Simulation summary

Compound & Space group & Method & Reuss bulk modulus at 300 K by r2SCAN [GPa] \\
\hline
Ge$_3$Sc & #63 & r2SCAN, Reuss's bound at 300 K & 80.9 \\